DFT results

Zr2RuGe2 (P4/mbm) by r2SCAN+SOC → calculated Eg 0.00 eV